Simulation summary

- tetragonal Ca2MnO4 (dicalcium manganate) (space group I4/mmm): r2SCAN+U me* (∥ ab) 0.29 m₀
- tetragonal Cs2PtI4 (space group I4/mmm): r2SCAN+rVV10 me* (∥ ab) 0.47 m₀